DFT results

Crystal & Space group & Functional & Remark & Result & measured \\
\hline
AlTi3O8 & C2/m & r2SCAN+U & the magnetic order is undecided & site magnetic moment (max.) 0.65 Bohr magnetons; spontaneous magnetization 0.09 T; abs((N_↑ − N_↓)/(N_↑ + N_↓)) at E$_F$ 88 %; E(lowest non-FM order) − E(FM) -3 meV per magnetic atom & - \\
tetragonal FeBiCl$_4$ & P4/nnc & r2SCANh & - & site magnetic moment (max.) 3.48 Bohr magnetons; spontaneous magnetization 0.00 T; E(lowest non-FM order) − E(FM) -4 meV per magnetic atom & - \\
tetragonal Mn$_4$BAs$_2$ & I4/mcm & DFT (r2SCAN) & - & site magnetic moment (max.) 3.01 Bohr magnetons; spontaneous magnetization 1.51 T; abs((N_↑ − N_↓)/(N_↑ + N_↓)) at E$_F$ 41 %; E(lowest non-FM order) − E(FM) 19 meV per magnetic atom & - \\
orthorhombic GaIn$_3$Pt$_4$Nb$_4$ & Pmm2 & r2SCAN+rVV10 & - & site magnetic moment (max.) 0.10 Bohr magnetons; spontaneous magnetization 0.00 T; abs((N_↑ − N_↓)/(N_↑ + N_↓)) at E$_F$ 0.00 % & - \\
SrGdSiN3 & Cmce & DFT (r2SCAN) & - & site magnetic moment (max.) 6.88 Bohr magnetons; spontaneous magnetization 0.00 T; E(lowest non-FM order) − E(FM) -2 meV per magnetic atom & - \\
triclinic copper metasilicate & P-1 & r2SCAN+U+rVV10 & the magnetic order is undecided & site magnetic moment (max.) 0.76 Bohr magnetons; spontaneous magnetization 0.00 T; E(lowest non-FM order) − E(FM) -1 meV per magnetic atom & - \\
rhombohedral Ni$_3$La & R-3m & r2SCAN+rVV10 & the magnetic order is undecided & site magnetic moment (max.) 0.18 Bohr magnetons; spontaneous magnetization 0.06 T; abs((N_↑ − N_↓)/(N_↑ + N_↓)) at E$_F$ 52 %; E(lowest non-FM order) − E(FM) 0.0 meV per magnetic atom & - \\
hexagonal In$_2$Mn$_3$Cl$_8$ & P6$_3$mc & r2SCAN+rVV10 & - & site magnetic moment (max.) 4.42 Bohr magnetons; spontaneous magnetization 0.00 T; E(lowest non-FM order) − E(FM) -4 meV per magnetic atom & - \\
Y8As9S7 & Pm & DFT (r2SCAN) & - & site magnetic moment (max.) 0.33 Bohr magnetons; spontaneous magnetization 0.00 T; abs((N_↑ − N_↓)/(N_↑ + N_↓)) at E$_F$ 0.00 %; E(lowest non-FM order) − E(FM) -7 meV per magnetic atom & - \\
K11Zr26N39 & P-1 & DFT (r2SCAN) & the magnetic order is undecided & site magnetic moment (max.) 0.06 Bohr magnetons; spontaneous magnetization 0.02 T; abs((N_↑ − N_↓)/(N_↑ + N_↓)) at E$_F$ 31 %; E(lowest non-FM order) − E(FM) 0.0 meV per magnetic atom & - \\
Fe2TeO6 & P42/mnm & DFT (r2SCAN) & - & site magnetic moment (max.) 3.90 Bohr magnetons; spontaneous magnetization 0.00 T; E(lowest non-FM order) − E(FM) -128 meV per magnetic atom & ordered moment = 4.19 μB (for Fe, 4.2 K) \\
Li3AlVS4 & P21/m & r2SCAN+rVV10 & - & site magnetic moment (max.) 2.47 Bohr magnetons; spontaneous magnetization 0.00 T; E(lowest non-FM order) − E(FM) -6.2 meV per magnetic atom & - \\